compound; space group; method; computed minimum direct energy gap [eV]
Ag2MgSiS4; Pmn21; vdW-DF-C09; 1.738